DFT results

crystal	symmetry	method	remark	ΔHf [eV atom⁻¹]
PbZn5S6	#156	SCAN	doubtful: it includes the strain energy of another functional's geometry	-0.83
CuInSbSe4	#74	PBEsol	-	-0.28
FeCo4Ni4	#139	r2SCAN	doubtful: it includes the strain energy of another functional's geometry	-0.02
NbTaV2C4	#12	OFR2	doubtful: it includes the strain energy of another functional's geometry	-0.62
Hg2Zn3S2Te3	#160	r2SCAN	-	-0.43
Sr4AuCu3	#25	LDA	-	-0.15
AuGaSTe	#160	r2SCAN+rVV10	doubtful: it includes the strain energy of another functional's geometry	-0.16
SrMg5Sn2O	#8	PBEsol	-	-0.68